FeThS$_{3}$ in Cmcm, no. 63 was studied in r2SCAN, where its magnetization M equals 0.0 μB/atom.
Ti2GeO6 in C2 was studied in the Bethe-Salpeter equation (on r²SCAN's bands), where its E$_{b}$^BSE (lowest singlet exciton) equals 2.115 eV, its splitting between the lowest singlet and the lowest bright exciton equals 41 meV, its total oscillator strength f$_{tot}$ of the first bright exciton equals 1.96 per nm³, its oscillator strength of the first bright exciton along its strongest polarization direction equals 5.9 per nm³ and its singlet–triplet energy gap ΔE$_{ST}$ equals 145.5 meV.